Calculated properties

| formula | space group | system | functional | remark | result |
|---|---|---|---|---|---|
| monoclinic CdS2Se2Zn3 | Cm, monoclinic | Au_Cd center, substitution level 1/4 | HSE06 | doubtful: a missing or small moment may come from starting with too little spin, or none | calculated gap between filled and empty levels 0.000 eV |
| AuCu3-type Tl3Y | - | (1 1 1)-oriented surface, 5.4 Å thin film | r2SCAN | - | mean distance to the nearest neighbour 3.123 Å; distance between the film's outermost nuclei 2.965 Å; shortest distance between two atoms 3.115 Å |
| orthorhombic NbSn | Cmcm, orthorhombic | - | r2SCAN | - | density of states within about 0.4 eV of the Fermi level 0.523 states/eV per atom |
| cubic MnAl (manganese aluminum) | Pm-3m, cubic | Sc_Mn center, substitution level 1/16 | PBEsol | - | density of states within about 0.4 eV of the Fermi level 0.873 states/eV per atom; spin polarisation near the Fermi level -69.48 %; net spin moment of the cell 26.65 μB; largest spin moment on one atom 2.478 μB |